DFT results

With PBEsol ΔSCF on HSE06 geometries, we obtain for an Al atom (bonded to 5 O at 1.80 to 1.86 Å; 4.7 Å into the amorphous Al2O3 from the interface) in a stack of non-crystalline Al<sub>2</sub>O<sub>3</sub> on (11-20)-oriented ZnO (remark: atoms' shifts narrowly missed their lab check; one small model of the interface; the frozen core made Al's shifts 12% off in test molecules) a ΔBE(Al 2p) vs. the amorphous Al<sub>2</sub>O<sub>3</sub> interior mean of -0.35 eV, a ΔE<sub>B</sub>(Al 2p, initial state) relative to the amorphous Al<sub>2</sub>O<sub>3</sub> interior mean of -0.33 eV and an Al 2p final-state shift vs. the mean BE inside the a-Al<sub>2</sub>O<sub>3</sub> layer of -0.02 eV. Calculations on an Al atom (bonded to 4 N at 1.89 to 1.93 Å; 1.7 Å into the Al0.25Ga0.75N from the interface at the N face (000-1) of Al0.25Ga0.75N) in a stack of Al<sub>2</sub>O<sub>3</sub>/Al<sub>0.25</sub>Ga<sub>0.75</sub>N(0001) stack with r2SCAN ΔSCF on HSE06 geometries (remark: atoms' shifts narrowly missed their lab check; one small model of the interface; the glass has partly ordered; the frozen core made Al's shifts 12% off in test molecules) yield an Al 2p XPS peak shift toward higher binding energy from the average position inside the Al<sub>0.25</sub>Ga<sub>0.75</sub>N of 0.12 eV. Calculations on the O<sub>N</sub>–O<sub>N</sub> pair in AlN (aluminum nitride) (charge -2, atom: Al with 1 O at 1.72 Å, 2 N at 1.90 to 1.91 Å and 1 Al at 2.53 Å, 1.7 Å from the defect) with HSE06 ΔSCF on r2SCAN geometries (remark: such values missed their lab check, which had only other elements) yield an Al 2p core-electron binding energy shift (ΔCEBE) relative to the pristine lattice of -2.36 eV. With PBEsol ΔSCF on r2SCAN geometries, we obtain for the V<sub>N</sub>–Al<sub>Si</sub> pair in β-Si<sub>3</sub>N<sub>4</sub> [No. 176] (charge +2, on the N site with 3 Si at 1.73 Å, atom: Al with 3 N at 1.76 Å, part of the defect) (remark: such values missed their lab check, which had only other elements) a ΔE<sub>B</sub>(Al 2p) relative to Al_Si (q = -1) of 2.30 eV. With PBEsol ΔSCF on r2SCAN geometries, we obtain for the V<sub>O</sub>–C<sub>O</sub> pair in sapphire (Al<sub>2</sub>O<sub>3</sub>) (charge 0, atom: Al with 4 O at 1.80 to 2.15 Å and 1 C at 1.87 Å, 1.9 Å from the defect) (remark: such values missed their lab check, which had only other elements) an Al 2p core-electron binding energy shift (ΔCEBE) relative to the pristine lattice of -1.25 eV. Calculations on an Al atom (bonded to 4 O at 1.77 to 1.96 Å and 1 F at 1.78 Å; bonded to the added F; 3.3 Å into the amorphous Al2O3 from the interface) at an O vacancy with added 2 F (charge 0; 5.6 Å into the amorphous Al2O3 from the interface) in a stack of amorphous Al2O3 on amorphous InGaZnO4 with HSE06 ΔSCF (remark: atoms' shifts narrowly missed their lab check; one small model of the interface; the frozen core made Al's shifts 12% off in test molecules) yield an Al 2p chemical shift from the average binding energy in the bulk-like region of the amorphous Al<sub>2</sub>O<sub>3</sub> in the absence of the defect of 0.64 eV. With r2SCAN ΔSCF, we obtain for the F<sub>O</sub>–Al<sub>Sn</sub> pair in tetragonal rutile SnO<sub>2</sub> (charge 0, atom: Al with 5 O at 1.83 to 1.93 Å and 1 F at 2.25 Å, part of the defect) (remark: such values missed their lab check, which had only other elements) a ΔE<sub>B</sub>(Al 2p) relative to Al_Sn (q = -1) of 0.47 eV, an Al 2p initial-state CLS vs. Al_Sn (q = -1) of 0.42 eV and a final-state contribution to the Al 2p core-level shift relative to Al on the Sn site in charge state -1 of 0.05 eV. Calculations on an Al atom (bonded to 4 O at 1.70 to 1.89 Å; 0.7 Å into the amorphous InGaZn4O7 from the interface) in a stack of amorphous Al<sub>2</sub>O<sub>3</sub>/amorphous InGaZn<sub>4</sub>O<sub>7</sub> heterostructure with r2SCAN ΔSCF on HSE06 geometries (remark: atoms' shifts narrowly missed their lab check; one small model of the interface; the frozen core made Al's shifts 12% off in test molecules; includes this model's interface dipole) yield a ΔBE(Al 2p) vs. the amorphous Al<sub>2</sub>O<sub>3</sub> interior mean of -0.22 eV. With r2SCAN ΔSCF, we obtain for the Li<sub>Zn</sub>–Al<sub>Zn</sub> pair in InGaZnO<sub>4</sub> (indium gallium zinc oxide) [No. 10] (Ga and Zn ordered in rows, charge 0, atom: Al with 5 O at 1.80 to 2.08 Å, part of the defect) (remark: such values missed their lab check, which had only other elements) a ΔE<sub>B</sub>(Al 2p) relative to Al_Ga (q = 0) of 0.22 eV, an Al 2p initial-state CLS vs. Al_Ga (q = 0) of 0.19 eV and a final-state contribution to the Al 2p core-level shift relative to Al on the Ga site in charge state 0 of 0.03 eV. With PBEsol ΔSCF on r2SCAN geometries, we obtain for the Mg<sub>Zn</sub>–Al<sub>Zn</sub> pair in ZnO (zinc oxide) (charge +1, atom: Al with 4 O at 1.79 Å, part of the defect) (remark: such values missed their lab check, which had only other elements) a ΔE<sub>B</sub>(Al 2p) relative to Al_Zn (q = +1) of 0.01 eV. With r2SCAN ΔSCF on HSE06 geometries, we obtain for an Al atom (bonded to 4 O at 1.74 to 1.79 Å; 3.5 Å from the defect's centre; 3.7 Å into the amorphous Al2O3 from the interface) at an O vacancy (charge +2; 5.4 Å into the amorphous Al2O3 from the interface) in a stack of amorphous Al2O3 on β-Ga2O3(-201) (remark: atoms' shifts narrowly missed their lab check; one small model of the interface; the glass has partly ordered; includes a wider rearrangement of the stack; atoms move off their sites; the frozen core made Al's shifts 12% off in test molecules) an Al 2p chemical shift from the average binding energy in the bulk-like region of the amorphous Al<sub>2</sub>O<sub>3</sub> in the absence of the defect of 0.51 eV. With r2SCAN ΔSCF, we obtain for an Al atom (bonded to 5 O at 1.76 to 2.13 Å; 4.0 Å into the amorphous Al2O3 from the electrode's outer plane) in a stack of amorphous Al2O3 between TiN(001) electrodes (remark: atoms' shifts narrowly missed their lab check; one small model of the interface; the stack has a lower, rebuilt form; the shift's zero is unsure by a few tenths of an eV; the frozen core made Al's shifts 12% off in test molecules) an aluminum 2p binding energy minus its average over the amorphous Al<sub>2</sub>O<sub>3</sub> region 3 to 5.5 Å away from the metal of -0.10 eV. With r2SCAN ΔSCF on HSE06 geometries, we obtain for an Al atom (bonded to 5 O at 1.74 to 1.97 Å; 2.8 Å into the amorphous Al2O3 from the interface) in a stack of Al<sub>2</sub>O<sub>3</sub> on the Ga-terminated (001) face of GaSb (remark: atoms' shifts narrowly missed their lab check; one small model of the interface; the frozen core made Al's shifts 12% off in test molecules) a ΔBE(Al 2p) vs. the amorphous Al<sub>2</sub>O<sub>3</sub> interior mean of -0.48 eV. Calculations on the H<sub>i</sub>–Al<sub>C</sub> pair in C [No. 227] (charge 0, atom: Al with 1 H at 1.45 Å and 6 C at 1.72 to 2.34 Å, part of the defect) with HSE06 ΔSCF on r2SCAN geometries (remark: such values missed their lab check, which had only other elements) yield a ΔE<sub>B</sub>(Al 2p) relative to Al_C (q = -1) of 2.46 eV. With PBEsol ΔSCF on r2SCAN geometries, we obtain for an Al atom (bonded to 4 O at 1.74 to 1.79 Å; 2.9 Å into the amorphous Al2O3 from the electrode's outer plane) in a stack of a-Al<sub>2</sub>O<sub>3</sub> between platinum (111) contacts (remark: atoms' shifts narrowly missed their lab check; one small model of the interface; the shift's zero is unsure by a few tenths of an eV; the frozen core made Al's shifts 12% off in test molecules) an aluminum 2p binding energy minus its average over the amorphous Al<sub>2</sub>O<sub>3</sub> region 3 to 5.5 Å away from the metal of -0.39 eV, an initial-state contribution to the Al 2p core-level shift relative to the mean line in the amorphous Al<sub>2</sub>O<sub>3</sub> at 3 to 5.5 Å from the metal of -0.25 eV and a final-state part of the Al 2p CLS (vs. a-Al<sub>2</sub>O<sub>3</sub> mean, 3–5.5 Å from the metal) of -0.14 eV. Calculations on an Al atom (bonded to 4 O at 1.73 to 1.81 Å; 1.8 Å from the defect's centre; 1.5 Å into the amorphous Al2O3 from the interface at the Ga face (0001) of GaN) at an O vacancy (charge +2; 2.7 Å into the amorphous Al2O3 from the interface at the Ga face (0001) of GaN) in a stack of Al2O3 on GaN(0001) with PBEsol ΔSCF on HSE06 geometries (remark: atoms' shifts narrowly missed their lab check; one small model of the interface; the glass has partly ordered; includes a wider rearrangement of the stack; atoms move off their sites; the frozen core made Al's shifts 12% off in test molecules) yield an Al 2p chemical shift from the average binding energy in the bulk-like region of the amorphous Al<sub>2</sub>O<sub>3</sub> in the absence of the defect of -0.09 eV, an Al 2p core-level shift in the initial-state approximation, relative to the average for atoms inside the amorphous Al<sub>2</sub>O<sub>3</sub> in the absence of the defect of 0.03 eV and a final-state shift ΔE<sub>FS</sub>(Al 2p) vs. the mean line inside a-Al<sub>2</sub>O<sub>3</sub> without the defect of -0.12 eV. With PBEsol ΔSCF on HSE06 geometries, we obtain for an Al atom (bonded to 4 O at 1.73 to 1.85 Å; 2.0 Å from the defect's centre; 1.4 Å into the amorphous Al2O3 from the interface) at an O vacancy (charge +2; 0.5 Å into the amorphous Al2O3 from the interface) in a stack of amorphous HfO2 on amorphous Al2O3 (remark: atoms' shifts narrowly missed their lab check; one small model of the interface; includes a wider rearrangement of the stack; the frozen core made Al's shifts 12% off in test molecules) an Al 2p chemical shift from the average binding energy in the bulk-like region of the amorphous Al<sub>2</sub>O<sub>3</sub> in the absence of the defect of 0.77 eV, an Al 2p core-level shift in the initial-state approximation, relative to the average for atoms inside the amorphous Al<sub>2</sub>O<sub>3</sub> in the absence of the defect of 0.96 eV and a final-state shift ΔE<sub>FS</sub>(Al 2p) vs. the mean line inside a-Al<sub>2</sub>O<sub>3</sub> without the defect of -0.19 eV. With HSE06 ΔSCF, we obtain for an Al atom (bonded to 5 O at 1.77 to 2.05 Å; 3.2 Å into the amorphous Al2O3 from the SiO2/Al2O3 interface nearest the channel's lower face) in a stack of Al2O3/SiO2 on Si(001) (remark: atoms' shifts narrowly missed their lab check; one small model of the interface; the frozen core made Al's shifts 12% off in test molecules) a ΔBE(Al 2p) vs. the amorphous Al<sub>2</sub>O<sub>3</sub> interior mean of 0.44 eV. Calculations on an Al atom (bonded to 4 O at 1.71 to 1.93 Å; 2.0 Å into the amorphous Al2O3 from the interface) in a stack of amorphous Al2O3 on SnO(001) with r2SCAN ΔSCF on HSE06+D3(BJ) geometries (remark: atoms' shifts narrowly missed their lab check; one small model of the interface; the frozen core made Al's shifts 12% off in test molecules) yield a ΔBE(Al 2p) vs. the amorphous Al<sub>2</sub>O<sub>3</sub> interior mean of -0.73 eV. Calculations on the F<sub>i</sub>–Al<sub>Zr</sub> pair in monoclinic ZrO<sub>2</sub> [No. 14] (charge -2, on the O site with 3 Zr at 2.05 to 2.16 Å, atom: Al with 5 O at 1.83 to 2.14 Å, part of the defect) with r2SCAN ΔSCF (remark: such values missed their lab check, which had only other elements) yield a ΔE<sub>B</sub>(Al 2p) relative to Al_Zr (q = -1) of -0.19 eV, an Al 2p initial-state CLS vs. Al_Zr (q = -1) of -0.24 eV and a final-state contribution to the Al 2p core-level shift relative to Al on the Zr site in charge state -1 of 0.05 eV. With PBEsol ΔSCF on HSE06 geometries, we obtain for an Al atom (bonded to 4 O at 1.70 to 1.87 Å; 1.9 Å into the amorphous Al2O3 from the interface) in a stack of (001)Ge/Al<sub>2</sub>O<sub>3</sub> structure (remark: atoms' shifts narrowly missed their lab check; one small model of the interface; the frozen core made Al's shifts 12% off in test molecules) a ΔBE(Al 2p) vs. the amorphous Al<sub>2</sub>O<sub>3</sub> interior mean of 0.16 eV, a ΔE<sub>B</sub>(Al 2p, initial state) relative to the amorphous Al<sub>2</sub>O<sub>3</sub> interior mean of 0.42 eV and an Al 2p final-state shift vs. the mean BE inside the a-Al<sub>2</sub>O<sub>3</sub> layer of -0.26 eV. With PBEsol ΔSCF on r2SCAN geometries, we obtain for the F<sub>i</sub>–Al<sub>Ge</sub> pair in Ge (at the measured lattice, charge 0, atom: Al with 1 F at 1.74 Å and 3 Ge at 2.41 to 2.42 Å, part of the defect) (remark: such values missed their lab check, which had only other elements; one k-point can split like atoms by about 0.3 eV) a ΔE<sub>B</sub>(Al 2p) relative to Al_Ge (q = -1) of 0.82 eV. Calculations on a V<sub>Al</sub> center in AlAs (aluminum arsenide) (charge -3, atom: Al with 4 As at 2.40 to 2.49 Å, 3.9 Å from the defect) with r2SCAN ΔSCF (remark: such values missed their lab check, which had only other elements) yield an Al 2p core-electron binding energy shift (ΔCEBE) relative to the pristine lattice of -1.07 eV, an initial-state contribution to the Al 2p core-level shift relative to the perfect crystal of -1.05 eV and a final-state relaxation contribution to the Al 2p BE shift from the perfect-lattice value of -0.02 eV. Calculations on an Al atom (bonded to 5 O at 1.74 to 2.19 Å; 3.9 Å into the amorphous Al2O3 from the interface) in a stack of Al<sub>2</sub>O<sub>3</sub> on the As-terminated (001) face of In<sub>0.5</sub>Ga<sub>0.5</sub>As with HSE06 ΔSCF (remark: atoms' shifts narrowly missed their lab check; one small model of the interface; the alloy is an ordered stand-in; the frozen core made Al's shifts 12% off in test molecules) yield a ΔBE(Al 2p) vs. the amorphous Al<sub>2</sub>O<sub>3</sub> interior mean of 0.42 eV.